Compound  Space group  Functional  Result  measured
8H perovskite Ba4NaO12Ru3  -  r2SCAN shifted to the HSE06 gap  refractive index for 589 nm light polarised normal to the c axis 2.67; refractive index nc at 589 nm 2.90  -
Bi2Se3 (bismuth triselenide)  P21/m, no. 11  r2SCAN shifted to the HSE06 gap with spin–orbit coupling  b-axis refractive index at 589 nm 4.18; refractive index n at 589 nm for polarisation normal to (100) 4.30; refractive index nc at 589 nm 4.75  -
MnTaO4  P2/c  r2SCAN+U shifted to the HSE06 gap  b-axis refractive index at 589 nm 2.30; n (E ∥ a, λ = 589 nm) 2.51; refractive index nc at 589 nm 2.58  -
Pb2(SO4)F2 (lead fluoride sulfate)  C2/c, no. 15  r2SCAN shifted to the HSE06 gap  b-axis refractive index at 589 nm 1.90; refractive index nc at 589 nm 1.90; refractive index n at 589 nm for polarisation normal to (100) 1.92  refractive index 1.872 (grandreefite, single crystal, at 589 nm, least principal value), refractive index 1.873 (grandreefite, single crystal, at 589 nm, middle principal value)
CsICl3  I4/mmm  r2SCAN+rVV10 shifted to the HSE06 gap  refractive index for 589 nm light polarised normal to the c axis 3.36; refractive index nc at 589 nm 2.18  -
Cu2GeHgS3Se  Cm, no. 8  r2SCAN shifted to the HSE06 gap  b-axis refractive index at 589 nm 3.22; refractive index at 589 nm in a direction 3° from the a axis 3.28; refractive index n for 589 nm light polarised almost normal to the a–b plane 3.38  -
Ac2Br2CdN2  C2/m, no. 12  r2SCAN+rVV10 shifted to the HSE06 gap  refractive index at 589 nm in a direction 53° from the a axis 2.29; n (λ = 589 nm, E at 21° to c) 2.32; b-axis refractive index at 589 nm 2.36  -
BaPbTeSe  P4/mmm  r2SCAN shifted to the HSE06 gap with spin–orbit coupling  refractive index for 589 nm light polarised normal to the c axis 4.30; refractive index nc at 589 nm 4.55  -